Ni3GeSe2 in P63/mmc, hexagonal / BEEF-vdW / volume: 17.2 Å³ per atom
KYbBr3 in Pm-3m, +0.75% biaxial strain in the (111) plane / ωB97X / volume: 36.5 Å³ per atom